Calculated properties

Q: What does DFT (PBEsol) give for rock-salt CHf (Fm-3m) (r2SCAN lattice parameters and atomic positions)?
A: The ballistic conductance per unit area across the (001) plane is 0.260 ×10¹⁵ S/m², the ballistic conductance per unit area across the (110) plane is 0.275 ×10¹⁵ S/m² and the ballistic conductance per unit area across the (111) plane is 0.288 ×10¹⁵ S/m².

Task: estimate the r2SCAN meta-GGA result for hexagonal Pd2Ge (P-62m) (r2SCAN structure).
Answer: ballistic conductance per unit area across the (0001) plane 0.522 ×10¹⁵ S/m², ballistic conductance per unit area across the (10-10) plane 0.398 ×10¹⁵ S/m², ballistic conductance per unit area across the (11-20) plane 0.400 ×10¹⁵ S/m² and ballistic conductance per unit area across the (10-11) plane 0.481 ×10¹⁵ S/m²

Q: What does DFT (PBEsol) give for InLa2Pd2 (P4/mbm) (r2SCAN lattice parameters and atomic positions)?
A: The ballistic conductance per unit area across the (001) plane is 0.396 ×10¹⁵ S/m², the ballistic conductance per unit area across the (100) plane is 0.393 ×10¹⁵ S/m², the ballistic conductance per unit area across the (110) plane is 0.387 ×10¹⁵ S/m², the ballistic conductance per unit area across the (101) plane is 0.412 ×10¹⁵ S/m² and the ballistic conductance per unit area across the (111) plane is 0.416 ×10¹⁵ S/m².

Q: What does r2SCAN + spin-orbit coupling give for δ′-Al3Li (Pm-3m) (remark: not checked against measurements)?
A: The ballistic conductance per unit area across the (001) plane is 0.917 ×10¹⁵ S/m², the ballistic conductance per unit area across the (110) plane is 0.925 ×10¹⁵ S/m², the ballistic conductance per unit area across the (111) plane is 0.901 ×10¹⁵ S/m² and the orientation-averaged ballistic conductance per unit area is 0.919 ×10¹⁵ S/m².

Task: estimate the DFT (PBEsol) result for SrNi2As2 (I4/mmm) (r2SCAN structure).
Answer: ballistic conductance per unit area across the (001) plane 0.434 ×10¹⁵ S/m², ballistic conductance per unit area across the (100) plane 0.718 ×10¹⁵ S/m², ballistic conductance per unit area across the (110) plane 0.713 ×10¹⁵ S/m², ballistic conductance per unit area across the (101) plane 0.695 ×10¹⁵ S/m² and ballistic conductance per unit area across the (111) plane 0.701 ×10¹⁵ S/m²

Q: What does r2SCAN meta-GGA give for sudburyite (PdSb) (P6_3/mmc) (r2SCAN lattice parameters and atomic positions)?
A: The ballistic conductance per unit area across the (0001) plane is 0.776 ×10¹⁵ S/m², the ballistic conductance per unit area across the (10-10) plane is 0.723 ×10¹⁵ S/m², the ballistic conductance per unit area across the (11-20) plane is 0.747 ×10¹⁵ S/m² and the ballistic conductance per unit area across the (10-11) plane is 0.730 ×10¹⁵ S/m².

Q: What does DFT (PBEsol) give for LiYCu2P2 (P-3m1) (r2SCAN structure)?
A: The ballistic conductance per unit area across the (0001) plane is 0.135 ×10¹⁵ S/m², the ballistic conductance per unit area across the (10-10) plane is 0.115 ×10¹⁵ S/m², the ballistic conductance per unit area across the (11-20) plane is 0.116 ×10¹⁵ S/m² and the ballistic conductance per unit area across the (10-11) plane is 0.116 ×10¹⁵ S/m².

Q: What does r2SCAN + spin-orbit coupling give for InP3 (R-3m) (r2SCAN lattice parameters and atomic positions)?
A: The ballistic conductance per unit area across the (0001) plane is 0.0845 ×10¹⁵ S/m², the ballistic conductance per unit area across the (10-10) plane is 0.0824 ×10¹⁵ S/m², the ballistic conductance per unit area across the (11-20) plane is 0.0821 ×10¹⁵ S/m² and the ballistic conductance per unit area across the (10-11) plane is 0.0816 ×10¹⁵ S/m².